DFT results

| compound | space group | system | functional | remark | result | observed |
|---|---|---|---|---|---|---|
| BaBr2 | P31m, #157 | neutral Va_Ba (site 2 of 2), 27-atom host supercell | HSE06 | - | calculated widest DOS gap near the Fermi level EF 5.065 eV; calculated energy gap between occupied and unoccupied states 0.000 eV; total spin magnetic moment of the cell 2 Bohr magnetons; maximum site-projected spin moment 0.246 Bohr magnetons | - |
| SnTiBa2O6 | Fm-3m, #225 | - | HSE06 | - | calculated widest DOS gap near the Fermi level EF 4.581 eV; calculated energy gap between occupied and unoccupied states 4.581 eV | - |
| AlBa2SbO6 | Fm-3m, #225 | Zn_Al, substitution level 1/4 | r2SCAN | - | calculated widest DOS gap near the Fermi level EF 2.301 eV; calculated energy gap between occupied and unoccupied states 0.000 eV | - |
| Y3Sc4AlN8 | P2 | neutral Sc-on-Y antisite (site 3 of 3), 32-atom cell | mBJ | - | calculated widest DOS gap near the Fermi level EF 1.175 eV; calculated energy gap between occupied and unoccupied states 1.175 eV | - |
| SnGeSi2O8 | P2/m | neutral O vacancy (next to 2 Si), 48-atom cell | DD-r2SCANH | - | calculated widest DOS gap near the Fermi level EF 5.521 eV; calculated energy gap between occupied and unoccupied states 5.521 eV | - |
| Al2Ga5InN8 | P-4m2, #115 | P_N (next to 1 Al and 3 Ga), substitution level 1/16 | LDA | - | calculated widest DOS gap near the Fermi level EF 1.277 eV; calculated energy gap between occupied and unoccupied states 1.277 eV | - |
| HfSSe | P3m1, #156 | neutral Va_Hf (site 5 of 5), 45-atom host supercell | HSE06@PBE | - | calculated widest DOS gap near the Fermi level EF 1.087 eV; calculated energy gap between occupied and unoccupied states 1.087 eV | - |
| rhombohedral FeBiO3 | R3c, #161 | Pd_Fe, substitution level 1/6 | vdW-DF-cx | doubtful | calculated widest DOS gap near the Fermi level EF 0.277 eV | - |
| WN2 | Fd-3m, #227 | vanadium-for-tungsten substitution, x_V = 25% | LC-ωPBE | doubtful | calculated widest DOS gap near the Fermi level EF 1.196 eV; total spin magnetic moment of the cell 0.333 Bohr magnetons; maximum site-projected spin moment 0.151 Bohr magnetons | - |
| Al26TeP27 | F-43m, #216 | - | optPBE-vdW | doubtful | calculated widest DOS gap near the Fermi level EF 0.399 eV | - |
| V2Mg3O8 | Cmce, #64 | W_Mg (site 1 of 2), substitution level 1/6 | r2SCAN+rVV10 | - | calculated widest DOS gap near the Fermi level EF 2.200 eV; calculated energy gap between occupied and unoccupied states 0.000 eV | undoped V2Mg3O8 (Cmce): optical gap 3.85 eV (fundamental absorption boundary, optical absorption) |
| SnZnKCs | Amm2, #38 | neutral Cs_K, 32-atom host supercell | DD-PBE0 | - | calculated widest DOS gap near the Fermi level EF 0.874 eV; calculated energy gap between occupied and unoccupied states 0.874 eV | - |
| Ca2SnS4 | Pbam | neutral S vacancy (next to 4 Ca and 1 Sn), 28-atom cell | evGW0@r2SCAN | - | calculated widest DOS gap near the Fermi level EF 1.351 eV; calculated energy gap between occupied and unoccupied states 1.351 eV | undoped Ca2SnS4 (orthorhombic): band gap 2.32 eV |
| β-TiAl2O5 | - | - | HSE06 | - | calculated widest DOS gap near the Fermi level EF 4.752 eV; calculated energy gap between occupied and unoccupied states 4.752 eV | - |
| Al2CS | P-4m2 | Ge substituting for C, 1 in 8 | HSE06 | doubtful | calculated widest DOS gap near the Fermi level EF 0.499 eV | - |
| B4PAsSb2 | R3m | neutral B vacancy (next to 3 P and 1 Sb), 32-atom cell | HSE06 | - | calculated widest DOS gap near the Fermi level EF 0.417 eV; calculated energy gap between occupied and unoccupied states 0.000 eV | - |
| ZrP2O7 | Pnnm, #58 | As_P, substitution level 1/8 | DD-r2SCANH | - | calculated widest DOS gap near the Fermi level EF 8.604 eV; calculated energy gap between occupied and unoccupied states 8.604 eV | - |
| InBi2ScO6 | R3, #146 | - | r2SCAN+rVV10 | - | calculated widest DOS gap near the Fermi level EF 3.347 eV; calculated energy gap between occupied and unoccupied states 3.347 eV | - |
| Al2Ga3P3Sb2 | Cm, #8 | - | DD-RSH-CAM | - | calculated widest DOS gap near the Fermi level EF 0.941 eV; calculated energy gap between occupied and unoccupied states 0.941 eV | - |
| ZrS2 | - | Se_S in a sheet, x_Se = 3.12% | PBEsol | - | calculated widest DOS gap near the Fermi level EF 0.994 eV; calculated energy gap between occupied and unoccupied states 0.994 eV | - |
| Y2CS | P6_3/mmc, #194 | Si_C, substitution level 1/8 | HSE06 | - | calculated widest DOS gap near the Fermi level EF 0.227 eV; calculated energy gap between occupied and unoccupied states 0.227 eV | - |
| gamma-CuMoO4 | P-1 | N substituting for O (site 6 of 12), 1 in 24 | evGW0@r2SCAN | doubtful | calculated widest DOS gap near the Fermi level EF 1.385 eV | - |
| Li8Mn4Br15Cl | Imm2 | - | mBEEF | - | calculated widest DOS gap near the Fermi level EF 3.080 eV; calculated energy gap between occupied and unoccupied states 3.080 eV | - |
| SnPb3Se4 | Cmmm, #65 | Al_Pb (site 1 of 2), substitution level 1/12 | HSE06 | - | calculated widest DOS gap near the Fermi level EF 0.659 eV; calculated energy gap between occupied and unoccupied states 0.000 eV | - |
| CdTe | P4_2/mnm, #136 | - | HSE06 | - | calculated widest DOS gap near the Fermi level EF 1.683 eV; calculated energy gap between occupied and unoccupied states 1.683 eV | CdTe (F-43m): band gap 1.5 eV (bulk) |
| Bi2Ge3O9 | P63/m | Si substituting for O (next to 1 Ge), 1 in 18 | r2SCAN | - | calculated widest DOS gap near the Fermi level EF 1.688 eV; calculated energy gap between occupied and unoccupied states 1.688 eV | - |
| BeSb2 | C2/c, #15 | As_Sb (site 2 of 5), substitution level 1/32 | r2SCAN+D3(BJ)-ATM | - | calculated widest DOS gap near the Fermi level EF 0.322 eV; calculated energy gap between occupied and unoccupied states 0.322 eV | - |
| GaMnLa3S7 | P6_3, #173 | As_S (site 1 of 3), substitution level 1/14 | r2SCAN | not the ground state | calculated widest DOS gap near the Fermi level EF 1.046 eV; calculated energy gap between occupied and unoccupied states 0.000 eV | - |
| Zn2Cd2S3Se | P3m1, #156 | - | r2SCAN+D4 | - | calculated widest DOS gap near the Fermi level EF 1.686 eV; calculated energy gap between occupied and unoccupied states 1.686 eV | - |
| Nb2Cs5S4Cl9 | Immm, #71 | W_Nb, substitution level 1/4 | r2SCAN | - | calculated widest DOS gap near the Fermi level EF 1.567 eV; calculated energy gap between occupied and unoccupied states 0.298 eV | - |
| MgRa2Sb2 | Ibam, #72 | Ge_Sb, substitution level 1/12 | HSE12s | - | calculated widest DOS gap near the Fermi level EF 0.507 eV; calculated energy gap between occupied and unoccupied states 0.507 eV; total spin magnetic moment of the cell 1 Bohr magnetons; maximum site-projected spin moment 0.336 Bohr magnetons | - |
| Cd5S2Te3 | Imm2, #44 | neutral Va_Cd (next to 4 Te), 30-atom host supercell | PBEsol | doubtful: it relaxed to a cell whose proportions differ from the given one's by over 8% | calculated widest DOS gap near the Fermi level EF 0.329 eV; calculated energy gap between occupied and unoccupied states 0.000 eV | - |